| formula | system | functional | remark | result |
|---|---|---|---|---|
| clean Cu(111) | reaction C4H9S* → C4H8S + H* at a full inhibitor layer of diethyl sulfide (bound by Et2S → C4H9S* + ½ H2; 2.7 per nm²), surface cell area 1.48 nm² | transition-state theory on rev-vdW-DF2//r2SCAN+rVV10 | r2SCAN+rVV10 missed its lab check on layers' densities and losses | forward Arrhenius activation energy at 250 °C 1.05 eV; log10 k_fwd (k_fwd in s⁻¹) at 250 °C 3.3; log kb (base 10, backward reaction, s⁻¹) at 250 °C 6.3; Ea for desorption of the gaseous product (Arrhenius, 250 °C) 0.63 eV; log10 of the rate coefficient for desorption of the gaseous product in s⁻¹ at 250 °C 10.9 |
| clean W(110) | reaction C8H17S* → C8H17* + S* at a full inhibitor layer of 1-octanethiol (bound by OctSH → C8H17S* + ½ H2; 6.1 per nm²), surface cell area 1.48 nm² | transition-state theory on r2SCAN+rVV10 | this method missed its lab check on layers' densities and losses; with estimated vibrations | forward Arrhenius activation energy at 250 °C 0.68 eV; decadic logarithm of the prefactor k0 (in s⁻¹) for the forward step at 250 °C 13.1; log10 k_fwd (k_fwd in s⁻¹) at 250 °C 6.6; log₁₀ of the forward reaction rate per surface site (s⁻¹) at 250 °C, back reaction ignored 6.6 |
| native oxide of Co metal (wurtzite CoO(0001) model, 5.7 bridging OH groups per nm²) | reaction C4H9O3P* + H* → C4H10 + O3P* at a full inhibitor layer of butylphosphonic acid (bound by BuPO3H2 → PC4H10O3* + H*; 2.8 per nm²), surface cell area 1.40 nm² | transition-state theory on optB88-vdW//r2SCAN+rVV10 | r2SCAN+rVV10 missed its lab check on layers' densities and losses; other bonds change too; this method nearly closes the oxide's gap | forward Arrhenius activation energy at 250 °C 2.74 eV; log10 k_fwd (k_fwd in s⁻¹) at 250 °C -12.5 |
| clean Ru(0001) | reaction C2H5S* → C2H5* + S* at a full inhibitor layer of diethyl disulfide (bound by Et2S2 → 2 C2H5S*; 2.5 per nm²), surface cell area 1.57 nm² | transition-state theory on rev-vdW-DF2//r2SCAN+rVV10 | r2SCAN+rVV10 missed its lab check on layers' densities and losses; with estimated vibrations | forward Arrhenius activation energy at 250 °C 0.47 eV; log10 k_fwd (k_fwd in s⁻¹) at 250 °C 8.6; log₁₀ of the forward reaction rate per surface site (s⁻¹) at 250 °C, back reaction ignored 8.6 |